Computed values

At the G0W0@r²SCAN (with r²SCAN's spin-orbit coupling added) level, PdBa2O3 (space group Immm, orthorhombic) shows a calculated least direct gap by G0W0 with spin-orbit coupling of 2.29 eV and a calculated excess of the least direct gap over the band gap by G0W0 with spin-orbit coupling of 0.59 eV.